Simulation summary

Within r2SCAN, Ba3Co(CN)3 (space group P63/m) (calculated at 300 K) is found to have a c-axis phonon thermal conductivity kph of 4.7 W m⁻¹ K⁻¹. Within r2SCAN, SrGa2B2O7 (space group Cmcm) (calculated at 300 K) is found to have a κL,a of 2.5 W m⁻¹ K⁻¹. CaGe(SO4)3 (space group R3c) (calculated at 300 K) was studied in r2SCAN, where its lattice thermal conductivity equals 2.0 W m⁻¹ K⁻¹, its lattice thermal conductivity κl in the absence of isotopic disorder equals 2.0 W m⁻¹ K⁻¹, its polycrystalline lattice thermal conductivity (100 nm grain size) equals 1.6 W m⁻¹ K⁻¹, its thermal diffusivity of the lattice equals 1.0 mm²/s and its heat-capacity-weighted anharmonic linewidth-to-frequency ratio in percent equals 2.4. Fe2(HPO3)3 (space group P63/m) (calculated at 300 K) was studied in r2SCAN+U, where its κL,a equals 1.8 W m⁻¹ K⁻¹, its κ_lat (b axis) equals 1.8 W m⁻¹ K⁻¹ and its c-axis phonon thermal conductivity kph equals 8.3 W m⁻¹ K⁻¹.